Simulation summary

orthorhombic CaPtSiO₅ (P2₁2₁2₁); DFT-HSE06; theoretical band gap: 2.77 eV
orthorhombic BiRhO₃ (Cmcm); DFT-HSE06; formation energy: -1.00 eV per atom
tetragonal Ag₂Ga₃As₄ (P4̄m2); DFT-r2SCAN; formation energy: -0.17 eV per atom
Th2CdZnAs2N2 (P2/m); r2SCAN+rVV10; shear modulus: 50 GPa; Young's modulus: 129 GPa
Tb6ThSe8 (C2/m); DFT-r2SCAN; formation energy: -2.05 eV per atom
tetragonal Pr₂ZnO₄ (P4₂/ncm); HSEsol; density: 7.29 g/cm³; energy above competing phases: 64 meV/atom
monoclinic KAcMnWO₆ (Pc); DFT-HSE06; formation energy: -2.50 eV per atom
tetragonal Ta₂OsAu (P4/nmm); DFT-r2SCAN; energy above competing phases: 58 meV/atom; states at Fermi level: 0.65 per eV per atom
BaCN2 (Pa-3); DFT-HSE06; theoretical least direct gap: 5.39 eV; theoretical band gap with spin-orbit coupling: 5.09 eV
monoclinic LiLu₂CuSe₄ (P2/m); DFT-HSE06; theoretical least direct gap: 2.25 eV; theoretical band gap with spin-orbit coupling: 1.83 eV
monoclinic PtIn(101) slab (C2/m); DFT-r2SCAN; surface energy: 1.16 J/m²
PdF4 (Fdd2), O on F's site; r2SCAN+rVV10, against HSE06's band edges; defect's donor level, below the conduction-band bottom: 2.33 eV; defect's acceptor level, above the valence-band top: 2.56 eV; defect's deepest level, from the nearer band edge: 0.65 eV; peak energy of the acceptor's emission: 2.41 eV; defect's classical barrier to capture: 10.19 eV